First-principles data

Q: What does r2SCAN give for a silicon–nitrogen defect pair (Si$_{Zn}$–N$_{O}$) in zinc monoxide (charge +1, Cs symmetry, local vibrational mode: the 6th highest of 10) (remark: its lab check passed, but had no case like this; may lie within the host's longitudinal optical band)?
A: The harmonic vibrational frequency shift on substituting ³⁰Si for the defect's ²⁸Si is -0.6 cm-1.